Computed values

We ran optB88-vdW//rev-vdW-DF2 on the reaction Ti(CH3)Cp2* → TiCp2* + CH3* on Si-terminated C54-TiSi2(111) (remark: the same calculation in rev-vdW-DF2 missed its lab check; no saddle, as the path falls straight to the products) and found that its top of the proposed energy profile, referenced to the adsorbed reactant is 0.33 eV.
We ran LAK on D0a NbNi₃ (at the r2SCAN equilibrium geometry, lattice constants ordered a < c < b) and found that its G/A (ballistic) across (001) is 0.348 ×10¹⁵ S/m², its G/A (ballistic) across (100) is 0.604 ×10¹⁵ S/m², its G/A (ballistic) across (010) is 0.656 ×10¹⁵ S/m², its G/A (ballistic) across (110) is 0.597 ×10¹⁵ S/m², its G/A (ballistic) across (101) is 0.528 ×10¹⁵ S/m² and its G/A (ballistic) across (011) is 0.525 ×10¹⁵ S/m².
We ran B3LYP-D4/C-PCM with no outer waters on aqueous [Mn(OH)3(H2O)3] (octahedral, quintet) and found that its shortest Mn–O(hydroxide) distance is 1.875 angstrom, its longest Mn–OH bond is 1.882 angstrom, its length of the shortest Mn–OH₂ bond is 2.109 angstrom and its maximum Mn–O distance to coordinated water is 2.381 angstrom.
We ran HSE06 on r2SCAN+rVV10 geometries on a parallel bilayer of InSe in AbbA BccB stacking (at -4% biaxial strain, sites lettered from the bottom, anions in capitals) (remark: not checked against measurements) and found that its avg. ESP at upper-layer atoms minus avg. ESP at lower-layer atoms is -7.6 mV.
We ran DFT-r2SCAN on the C knock-on in CSi (space group #186) (one simulation of a 22.6 eV primary knock-on atom with 4 bonds to Si on one of the crystallographically distinct 4H sites, supercell of 192 atoms at 0 K, launched in the [-0.03 -0.97 1 0.8] direction, 57° from head-on to a bonded atom, along a line missing the silicon atom 4.1 Å ahead by 1.6 Å) (remark: not checked against measurements) and found that its trajectory's peak potential energy above that of the defect-free crystal is 19.57 eV.
When Ru solute substituting for W at the 71° mixed dislocation with Burgers vector 1/2⟨111⟩ in W (space group #229) (b = 1/2⟨111⟩, ξ ∥ ⟨111⟩, (110) glide plane, defect repeated periodically every 8.2 Å along the line) is calculated with r2SCAN on PBEsol geometries (remark: this method missed its lab check), the Eb to the dislocation, positive if attractive is 1.13 eV.
When migration of the B interstitial in Ru (space group #194) (at the highest-energy saddle point for 3D diffusion, B coordinated by 6 Ru) is calculated with DFT-r2SCAN, the partial charge on boron from Bader analysis is 0.53 e and the QTAIM atomic basin volume of B is 5.2 Å^3.
When Zr3Al (space group Pm-3m) (0.2 at.% excess Zr) is calculated with PBEsol + dilute-defect thermodynamics (remark: the same calculation in r2SCAN missed its lab check on diffusion in compounds), the effective diffusion activation energy at 300 °C, Al-site vacancy mechanism, E_f + Em is 3.83 eV, the effective diffusion activation energy at 300 °C, Zr-site vacancy mechanism, E_f + Em is 3.41 eV, the apparent diffusion activation energy at 300 °C, Al antisite–vacancy complex mechanism, formation plus migration is 5.06 eV, the total effective activation energy Q for diffusion by Al_i at 300 °C, sum of interstitial formation and migration terms is 4.77 eV and the total effective activation energy Q for diffusion by Zr_i at 300 °C, sum of interstitial formation and migration terms is 4.67 eV.
When Rh on In's site in zinc-blende InP (space group F-43m) is calculated with DFT-HSE06 (remark: a charge may not be stable), the maximum stable charge state is 2 e.
When an O atom (bonded to 2 In and 2 Zn; 3.81 Å from the defect) at interstitial H (charge +1; as a hydroxyl; nearest metals Zn at 2.2 Å, In at 2.5 Å, In at 2.6 Å, Ga at 2.6 Å and In at 2.7 Å) in amorphous InGaZnO₄ is calculated with LAK on r2SCAN geometries (remark: such values missed their lab check; a learned potential made the glass), the oxygen-17 quadrupolar coupling C_Q is -3.17 MHz.
When the reaction SiCl2(g) → SiCl2* (addition to dangling bonds; the Si atom bridges the two sites) at the two atoms of one dimer (bare Si and bare Si) on otherwise H-terminated Si(001)-(2×1) (slab model with a 2.36 nm² lateral cell) is calculated with HSE06-D3(BJ)//r2SCAN+rVV10 with a ωB97M-V cluster correction (remark: not checked against measurements; one of the step's bonds has already formed), the E_ads of the unreacted molecule (negative = bound) is -2.09 eV.
When C (space group #227) (fully relaxed (001)[100] shear deformation) is calculated with DFT-PBEsol, the Cauchy shear stress at 21% shear strain is 106.4 GPa, the Cauchy shear stress at 24.5% shear strain is 118.5 GPa and the Cauchy shear stress at 28% shear strain is 127.6 GPa.